First-principles data

Calculations on BiCoZr (F-43m, No. 216) with PBE yield a formation energy per atom of -0.44 eV atom⁻¹.